KSrRhH6 (space group F-43m), Pt substituting for Rh, 1 in 8 | DFT-PBEsol | substitutional energy: 0.48 eV